DFT results

Task: estimate the r2SCAN result for Pt replacing Ni in In14Ni3Pd3 (R3m) (1 in every 6 substituted).
Answer: a-axis length 13.25 Å, c-axis length 8.111 Å, average distance from the dopant site to its 9 nearest neighbors 2.797 Å and relative change in volume per atom 0.861 %

Q: What does HISS give for a neutral Ti vacancy (13-fold site) in HfTi3N (Pmn21) (30-atom cell)?
A: The DOS within ~0.4 eV of EF is 0.469 states/eV per atom.